1. W2MoTe2SSe3, nanosheet: PBE+rVV10L (remark: doubtful: it includes the strain energy of another functional's geometry) mixing energy relative to isostructural W2MoS3Se3 and W2MoTe3Se3 sheets 2.885 meV/atom